Simulation summary

[r2SCAN with half a core hole] amorphous In-Zn oxide (In:Zn = 1:2), O atom (neighbours Zn at 1.97 Å (which has 4 O), Zn at 1.99 Å (4 O), Zn at 2.09 Å (4 O), In at 2.16 Å (5 O)), defect-free, quenched sample 4, 1 eV broadening, energy scale calibrated to ZnO's measured peak (remark: such values missed their lab check; a learned potential made the glass): X-ray absorption onset E_onset at the O K edge (0.25 Mb criterion) = 531.31 eV, center of mass of the O K-edge XAS spectrum between 528 and 548 eV = 538.56 eV, location of the 1st of 2 maxima in the O K-edge absorption cross-section = 534.9 eV, energy of the 2nd of 2 peaks in the O K-edge XANES = 537.7 eV
[r2SCAN+rVV10//rev-vdW-DF2] an adlayer of vtms on Al/Cu-terminated θ-CuAl2(101), 1.41 nm² cell, vtms: vinyltrimethylsilane, SiC5H12 (remark: not checked against measurements; the surface itself rearranges; a forced packing, past saturation): coverage-averaged adsorption energy at 4.3/nm², per adsorbate, negative when stable = -0.18 eV
[r2SCAN on PBEsol geometries] Ta in Im-3m, Ni on Ta's site at the 1/2⟨111⟩ screw dislocation, Burgers vector 1/2⟨111⟩, line along ⟨111⟩, one defect per 8.5 Å of line (remark: this method missed its lab check): defect–dislocation interaction energy, with attraction counted as positive = 0.16 eV
[PBEsol at r2SCAN's lattice] zinc-blende ZnTe, interstitial hydrogen neighboring a chlorine substitutional on tellurium, charge 0, C2v symmetry: average distance between the defect H and its 2 neighbouring Zn atoms in a supercell of 64 lattice sites sampled at a single k-point = 1.727 Å, average distance between the defect Cl and its 2 neighbouring Zn atoms in a supercell of 64 lattice sites sampled at a single k-point = 2.384 Å
[r²SCAN] amorphous indium gallium zinc oxide with an atomic ratio of In:Ga:Zn = 2:1:2, O atom (bonded to 1 In, 1 Ga and 1 Zn; 3.51 Å from the defect) at an O vacancy (charge 0; the missing O was bonded to 1 Ga and 3 Zn; nearest metals Zn at 1.2 Å, Ga at 1.9 Å, Zn at 2.3 Å, Zn at 2.6 Å and Zn at 3.6 Å) (remark: not checked against measurements; a learned potential made the glass; with the core hole its sign may differ): initial-state ΔBE(O 1s) vs. the O mean in the defect-free film = -0.29 eV, O 1s binding energy shift in the initial-state approximation, relative to the same atom without the defect = -0.04 eV
[HSE06-D3//r2SCAN+rVV10] Ti(OiPr)4 adsorbed on amorphous Al2O3 with 7.2 F per nm², coverage 0.45 per nm², intact (remark: not checked against measurements; one small patch, and a learned potential made the glass; the surface is metastable, as it has a lower form; a bond of the surface opens): E_ads (negative for stable adsorption) = -2.94 eV
[r2SCAN with half a core hole] non-crystalline In-Ga oxide of metal composition In:Ga = 1:5, O atom (neighbours Ga at 1.94 Å (which has 3 O), Ga at 1.94 Å (5 O), In at 2.12 Å (6 O); 3.54 Å from the defect) at an O vacancy (charge 0; the missing O was bonded to 3 Ga; nearest metals Ga at 1.9 Å, Ga at 2.2 Å, Ga at 2.4 Å, Ga at 2.6 Å and Ga at 3.9 Å), 1 eV broadening, energy scale calibrated to ZnO's measured peak (remark: not checked against measurements; a learned potential made the glass): absolute height of the 1st of 3 peaks in the oxygen K-edge absorption spectrum = 0.82 Mb, oxygen K-edge photoabsorption cross section at peak 2 of 3 = 0.92 Mb, O K-edge XANES peak cross-section (peak 3 of 3) = 1.08 Mb
[r2SCAN on HSE06 geometries] HZO in Pc, monoclinic, strontium substitutional on hafnium neighboring a fluorine substitutional on oxygen, polar orthorhombic phase, Hf and Zr in alternate (001) planes, charge 0, spin 1/2, on the O site with 2 Hf and 1 Zr at a mean 2.11 Å, about C1 symmetry, nucleus: F with 1 Zr at 2.15 Å, 1 Hf at 2.17 Å, 1 Sr at 2.25 Å and 1 O at 2.35 Å, part of the defect, 5.23 Å from the atom with the most spin (remark: this charge is never the stable one; the defect's images may have set the spin's place; in a test radical the isotropic part was over 25% off the all-electron value): isotropic ¹⁹F hyperfine coupling constant = -0.31 MHz, anisotropic hf coupling A_aniso of ¹⁹F (A∥ = A_iso + 2A_aniso) = 2.29 MHz
[LAK on r2SCAN geometries] non-crystalline In-Ga oxide of metal composition In:Ga = 1:2, O atom (bonded to 3 Ga at 1.87 to 2.05 Å), defect-free, quenched sample 5 (remark: such values missed their lab check; a learned potential made the glass): ¹⁷O quadrupolar coupling constant C_Q = 4.43 MHz
[rev-vdW-DF2] the reaction Ti(N(CH3)2)2Cl2* → Ti(N(CH3)2)2Cl* + Cl* on Si-terminated C54-TiSi2(111) precovered with 8.8 Cl per nm², 1.36 nm² cell (remark: this method missed its lab check on clean surfaces' barriers; the surface itself rearranges; the layer rearranges into a lower form than its reference; the barrier may be too high, as the path starts above the reactants' lowest state; the saddle has no imaginary mode on a rigid slab; counts from the reactant's rearranged layer; the top may be too high, as its layer is in a higher form than the reactant's; the search may have missed a lower arrangement of the layer; may include a further rebuilding of the surface): reaction barrier measured from the adsorbed reactant = 1.77 eV
[transition-state theory on RPBE//r2SCAN+rVV10] pristine Rh(111) surface, reaction NH3 → NH2* + H* (dissociative adsorption), 0.99 nm² cell (remark: r2SCAN+rVV10 missed its lab check on barriers; its electronic state is in doubt; r2SCAN+rVV10's magnetism here may be an artefact): log10 of the reaction rate per free site in s⁻¹ from the gas at 1 Torr and 300 °C = -5.6, log10 of the reaction rate per free site in s⁻¹ from the gas at 1 Torr and 400 °C = -4.4, log k (base 10, s⁻¹) referenced to the adsorbed state, T = 100 °C = -6.2, log k (base 10, s⁻¹) referenced to the adsorbed state, T = 200 °C = -2.3, log k (base 10, s⁻¹) referenced to the adsorbed state, T = 300 °C = 0.3, log k (base 10, s⁻¹) referenced to the adsorbed state, T = 400 °C = 2.1
[rev-vdW-DF2//r2SCAN+rVV10] GaN(0001), with three Cl for every four top Ga atoms, etch step *GaCl + *N + HF(g) + H2O(g) → *GaCl-F + *N-H + H2O(g), where F is shared with Ga and Ga (HF splitting its H-F bond over GaCl and N, with H2O as the proton's relay), at a site where one N atom starts bonded to Ga at 1.93, Ga at 1.94, Ga at 1.95, Ga at 1.98 Å, 1.05 nm² cell (remark: not checked against measurements; a higher saddle may lie on the way; other bonds change too; the polar slab has an unscreened field; the saddle covers only a later part of the step): intrinsic barrier from the adsorbed state = 1.94 eV, energy of the transition state relative to the isolated reactants = 0.96 eV, overall barrier including desorption (largest rise from any state to a later one) = 1.94 eV
[RPBE] tungsten substituting for silicon at the (211) twin boundary in C11b MoSi2, one solute atom per 0.85 nm² (remark: not checked against measurements): solute binding energy at the most stable site relative to a substitutional site in bulk MoSi2, negative if bound = -2.71 eV
[HSE06] β-silicon nitride, nitrogen vacancy neighboring a hafnium substitutional on silicon, on the N site with 3 Si neighbours at a mean 1.73 Å, net spin 1 μB at charge +2 and 0 μB at charge +1 (remark: one charge is never the lowest (negative U); one vibration describes it poorly; from an extrapolated curve; such barriers missed their lab check, and real ones can be far lower): Marcus barrier for hole capture in charge state +1 = 0.30 eV
[PBEsol ΔSCF on r2SCAN geometries] cubic Sc2O3 in Ia-3, Zr on Sc's site, charge -1, on the Sc site with 6 O at 2.08 to 2.16 Å, atom: O with 3 Sc at 2.08 to 2.16 Å and 1 Zr at 2.35 Å, 2.4 Å from the defect (remark: such values missed their lab check): O 1s core-level shift relative to the perfect crystal = -0.34 eV
[PBEsol] α-cristobalite SiO2(101) with 4.9 single silanols per nm², band of the antisymmetric Si-O stretch of O bonded to two Si (one mode per cell) at the reacting site after the step O-H* + SiMe3(NMe2) → O-SiMe3* + HNMe2, 1.6 nm² cell (remark: not checked against measurements; the product may have lower forms; rough, from few k-points): in-plane IR intensity per cell (x + y) = 40 km/mol